First-principles data

- low quartz (SiO2), (F_O + Ge_Si) complex, charge +1, atom: F with 1 Si at 1.70 Å and 1 Ge at 1.95 Å, part of the defect: r²SCAN ΔSCF (remark: such values missed their lab check, which had only other elements) core-level F 1s binding-energy shift (relative to F on O's site at charge +1) -0.77 eV, initial-state part of the F 1s shift (relative to F on O's site at charge +1) -0.54 eV, final-state (screening) part of the F 1s shift (relative to F on O's site at charge +1) -0.23 eV
- gas-phase reaction Al(Me-amd)(CH3)2 → Al(CH3NC(CH3)NCH2)(CH3)2 + H, Me-amd: N,N'-dimethylacetamidinate: a collision-limit estimate on PBE0-D3(BJ) with Lindemann falloff (remark: not checked against measurements) log10 of an upper bound on the rate constant in s⁻¹ (300 °C, in 100 Pa of N2) -15.2
- AlNi (Pm-3m, #221), C_i defect: RPBE + defect scattering theory (remark: not checked against measurements; another form has nearly the same energy) residual resistivity in the dilute limit 8.50 μΩ cm per at.%
- ordered Hf0.5Zr0.5O2 (Pc, #7), (Ta_Hf + H_i) complex, polar orthorhombic phase, alternating Hf and Zr (001) layers, charge state 0, C1 symmetry: PBEsol at r²SCAN's lattice bond length H-Ta (at the defect) 1.816 Å